Computed values

1. (110)-oriented Nb₈O₁₄Sr surface [Pbam, No. 55], outermost layer a half-occupied layer of Sr₂O₂, subsurface Nb: r²SCAN surface energy averaged over both terminations 1.36 J m-2, average isotropic surface stress (positive = tensile) -0.7 N/m